DFT results

According to WC, the (101) surface of Hf3Mn2Fe (P4/mmm) (11.8 Å film) has a magnetic moment of 0.40 Bohr magnetons per atom.
At the GFN1-xTB (tight binding) level, InGa$_{2}$AlP$_{2}$As$_{2}$ (Fmm2, orthorhombic) shows a Hill shear modulus of 30.57 GPa, a VRH Young's modulus of 79.70 GPa, a Poisson's ratio (Voigt–Reuss–Hill average) of 0.303, an empirical Vickers hardness estimate of 4.616 GPa, a longitudinal acoustic velocity (polycrystalline average) of 4.949 km s⁻¹ and a speed of sound (shear waves, polycrystal) of 2.629 km s⁻¹.
According to SG4, Ti$_{8}$In (I4/mmm, tetragonal) (remark: doubtful: it includes the strain energy of another functional's geometry) has a ΔE$_{f}$ of -0.06 eV atom⁻¹.
At the PET-OMat-S (machine-learned potential) level, Ta3Se4 (P63/m) shows a C$_{44}$ of 59.81 GPa, a Poisson's ratio (Voigt–Reuss–Hill average) of 0.255, a longitudinal acoustic velocity (polycrystalline average) of 3.800 km s⁻¹, a speed of sound (shear waves, polycrystal) of 2.178 km s⁻¹ and a θ$_{D}$ from the mean sound velocity of 257.1 K.